First-principles data

Q: What does HSE06 on r2SCAN geometries give for Mg-doped 4H-SiC (P6₃mc, 1.3×10²¹ cm⁻³, 2.78% of Si sites substituted) (periodic neutral impurity centers of 3m symmetry, pseudo-cubic site with a first shell of 4 C, pristine r2SCAN lattice vectors, non-SOC calculation) (remark: not checked against measurements; another form is close in energy, and other methods may prefer it)?
A: The ratio of doped to undoped valence-band velocity, folding-corrected, at the level for one hole per dopant is 0.85, the spectral weight kept by the valence band after unfolding, at the nominal EF for one hole per dopant is 70 %, the Mg site projection of the valence band at the Fermi level of one hole per dopant is 1.3 % and the undoped-host share of the valence band on the replaced atom at the Fermi level for one hole per dopant is 0.8 %.

Q: What does TASK on r2SCAN geometries give for P-4m2 Si₃Ge with 7.5×10²⁰ Tl atoms/cm³ occupying 6.25% of the Ge positions (ordered alloy, neutral dopants in a periodic supercell, undoped r2SCAN lattice parameters, without SOC) (remark: not checked against measurements)?
A: The Fermi velocity relative to that of the undoped band, corrected for supercell zone folding is 0.97, the spectral weight of the unfolded band at the Fermi surface is 74 %, the Tl band character at EF is 9.7 % and the projected weight of the undoped band on the atom to be replaced, at the Fermi surface is 2.2 %.